crystal, space group, case, method, remark, result
tetragonal Cu4ScIn3Si4S16, "P-4, No. 81", -, "the study of doping limits (r2SCAN, against HSE06's band edges)", -, p-type dopability limit above the valence band edge 1.36 eV
triclinic LiTeOF5, "P1, No. 1", -, r²SCAN, -, shear elastic modulus 14 GPa; Young's modulus E 34 GPa
monoclinic CoAlO2(OH)2, "Pm, No. 6", -, r2SCAN+rVV10, -, V/N 7.7 Å³ per atom
hexagonal ZnGa6ON6(10-10), "P63, No. 173", -, r²SCAN, "on the first side of (10−10), C nearest to Ga, H to N", dissociative adsorption barrier of gas-phase CH4 (r2SCAN) 0.70 eV; CH4 dissociation barrier relative to the adsorbed molecule at the r2SCAN level 0.88 eV; transition-state energy ETS for dissociative adsorption of CH4 (r²SCAN) 0.70 eV
NiGe(OH)6, P-1, -, r2SCAN+U, -, shear elastic modulus 66 GPa; Young's modulus E 160 GPa
triclinic Ni6IrZn3Al2(201), "P1, No. 1", spin-restricted, r²SCAN, -, surface energy per unit area 1.90 J/m²
InHf4S8, R-3m, (0001) surface, r²SCAN, "on (0001), next to Hf and S", "dissociative adsorption barrier of gas-phase H2 (r2SCAN) 2.3 eV; adsorption energy ΔE_ads of H2 dissociated into neighboring fragments, calculated with r2SCAN 2.10 eV; transition-state energy ETS for dissociative adsorption of H2 (r²SCAN) 2.30 eV"
Mg3BeGa5, P321, (0001) surface, r²SCAN, -, surface energy per unit area 0.91 J/m²
tetragonal CaMoTeO6, "P-421m, No. 113", -, r²SCAN, -, formation energy -2.13 eV/atom
hexagonal CuBe3AlO5, "P63mc, No. 186", -, GGA-PBEsol, -, calculated electronic band gap 2.36 eV
triclinic Li2Ba2(O2)3, "P-1, No. 2", -, r²SCAN, -, shear elastic modulus 29 GPa; Young's modulus E 75 GPa
triclinic Ag3(SO4)4, "P-1, No. 2", -, r²SCAN, -, shear elastic modulus 11 GPa; Young's modulus E 28 GPa